First-principles data

| crystal | symmetry | case | method | remark | work function [eV] |
|---|---|---|---|---|---|
| Ir2PdGa3 | P4/mmm | (101) surface, 11.2 Å film | DFT-r2SCAN | - | 4.31 |
| BaZn2InSn | P4/nmm | (100) surface, 7.0 Å film | vdW-DF-C09 | - | 3.11 |
| tetragonal ZnCu4Ni4 | I4/mmm | (001) facet, film thickness 5.3 Å | vdW-DF3-opt1 | - | 5.17 |
| tetragonal NiCoCaSi2 | I-4m2 | (100) facet, film thickness 7.7 Å | DFT-r2SCAN | doubtful: the cells may differ in a second way, such as a distortion that only some of them made, so their differences needn't come from the stated change | 4.19 |
| tetragonal NiIr3 | I4/mmm | (100) facet, film thickness 9.4 Å | optPBE-vdW | - | 5.60 |
| cubic TaO (tantalum monoxide) | Pm-3m | (110) facet, film thickness 6.9 Å | DFT-PBEsol | - | 3.52 |
| trigonal Sn3CuAuCo | P-3m1 | (10-10) facet, film thickness 10.6 Å | DFT-PBEsol | - | 4.35 |
| tetragonal PdFeYSi2 | I-4m2 | (100) facet, film thickness 11.8 Å | DFT-HSE06 | doubtful | 4.13 |
| tetragonal CaSr2 | I4/mmm | (110) facet, film thickness 11.6 Å | AM05 | - | 0.98 |
| monoclinic Pd7Sc3 | C2/m | (100) facet, film thickness 21.1 Å | DFT-HSE06 | - | 3.66 |
| tetragonal MnV2Ti2 | I4/mmm | (110) facet, film thickness 8.5 Å | optB86b-vdW | - | 4.76 |
| orthorhombic RuWNb2O8 | Cmmm | (010) facet, film thickness 6.9 Å | r2SCAN+rVV10 | - | 4.91 |
| tetragonal AgMg2Ca3 | P4/mmm | (110) facet, film thickness 5.2 Å | DFT-PBEsol | - | 2.86 |
| Hf2TiTe6 | C2/m | sheet, 1 layer | r2SCAN+D3(BJ) | - | 4.87 |
| tetragonal Tl2Pd | I4/mcm | (101) facet, film thickness 10.9 Å | SG4 | - | 3.81 |
| rhombohedral Mo2WV2 | R-3m | (0001) facet, film thickness 13.3 Å | DFT-HSE06 | - | 3.87 |
| tetragonal SnLa2O | P4/nmm | (100) facet, film thickness 9.4 Å | SOGGA | - | 2.63 |
| hexagonal GaNiLa | P6_3/mmc | (11-20) facet, film thickness 8.5 Å | DFT (LDA) | - | 3.80 |
| tetragonal Ni2Cr | I4/mmm | (001) facet, film thickness 21.3 Å | DFT-PBEsol | - | 4.58 |
| rhombohedral WTa3C3 | R3m | (11-20) facet, film thickness 6.1 Å | r2SCAN+SOC | - | 4.10 |
| rhombohedral AuLaSTe | R-3m | ultrathin sheet, 2 ML | rVV10 | - | 5.05 |
| tetragonal Al3Co2Nb | P4/mmm | (110) facet, film thickness 8.0 Å | DFT-PBEsol | - | 4.61 |
| monoclinic TiHfN | C2/m | (001) facet, film thickness 14.5 Å | DFT-r2SCAN | - | 3.86 |
| tetragonal Al2InTi3 | P4/mmm | (110) facet, film thickness 8.1 Å | DFT-r2SCAN | - | 4.11 |